Simulation summary

formula, symmetry, system, functional, remark, defect formation energy [eV]
Ti₂MnFePt₂Al₂, P-4m2, "neutral Ti-on-Fe antisite defect, 32-atom cell, from the pure elements", r²SCAN, doubtful, 0.12
Hf2TaAlC3, R3m, "neutral Hf vacancy (site 2 of 2), 28-atom cell, from the pure elements", r2SCAN+SOC, doubtful: it includes the strain energy of another functional's geometry, 7.51
La₆YS₈, I4/mmm, "neutral Y-on-La antisite defect, 30-atom cell, from the pure elements", HSE, doubtful: it includes the strain energy of another functional's geometry, 0.45
Mg3Y3PdGa2, P31m, "neutral Y vacancy, 27-atom cell, from the pure elements", r²SCAN, -, 3.58
LiGeBiTe₃, P3m1, "neutral Li vacancy, 24-atom cell, from the pure elements", HSE, doubtful: it includes the strain energy of another functional's geometry, 2.10
ZrMoZn4, F-43m, "neutral Zr-on-Zn antisite, 24-atom cell, from the pure elements", GGA-PBEsol, -, 1.33
SrAuAs, P6₃/mmc, "neutral Cu at an interstitial site, 24-atom cell, from the pure elements", HSE, doubtful: it includes the strain energy of another functional's geometry, 2.09
In₄Ga₂As₃Sb₃, Pm, "neutral Ga-on-As antisite defect (site 2 of 3), 24-atom cell, from the pure elements", r²SCAN, doubtful: it includes the strain energy of another functional's geometry, 1.41
In₅GaN₄As₂, Cm, "neutral Ga interstitial, 24-atom cell, from the pure elements", r2SCAN+SOC, doubtful: it includes the strain energy of another functional's geometry, 2.77
Bi₂Sb₂SeTe₅, C2/m, "neutral Sb vacancy, 40-atom cell, from the pure elements", MACE-MPA-0+D3(BJ) (machine-learned potential), -, 1.13
Y₂Ir₃AuSi₄, C222, "neutral Au vacancy, 40-atom cell, from the pure elements", MACE-MPA-0 (machine-learned potential), -, 0.96
BaSrSi, Pnma, "neutral Sr-on-Ba antisite, 24-atom cell, from the pure elements", LDA, doubtful: it includes the strain energy of another functional's geometry, 0.12